{"compound": "surface-hydroxylated α-Al₂O₃(0001) with bridge-bonded OH at an areal density of 15.3 nm⁻²", "system": "band of the C-C stretch of CH bonded to two C and Hf (mixed with the bend of CH bonded to two C and Hf; the highest in wavenumber of 4 such; one mode per cell) at the reacting site after the step O-H* + Hf(MeCp)2Me(OMe) → O-Hf(MeCp)2(OMe)* + CH4, 1.4 nm² supercell", "method": "r²SCAN+rVV10", "remark": "not checked against measurements; the product may have lower forms", "infrared band strength per cell for out-of-plane polarisation [km/mol]": 0.1}